Computed values

Crystal  Space group  Method  Result
monoclinic BaCe(PO4)2 (barium cerium(IV) phosphate)  C2/m  r²SCAN  computed minimum direct band gap 1.79 eV; computed band gap including spin-orbit coupling 1.71 eV
tetragonal Nb2Sn  I4/mmm  Ziman's formula (on r2SCAN's electron-phonon coupling, with PBEsol's spin-orbit correction)  (1/ρ)(dρ/dT) of the phonon-limited resistivity at 300 K in r2SCAN with any SOC correction 0.369 % per K
orthorhombic Hf2N (dihafnium nitride)  Pnnm  r²SCAN  B_0 200 GPa
monoclinic SrIn2As2  P2/m  r²SCAN  net spin moment 0.00 μB per atom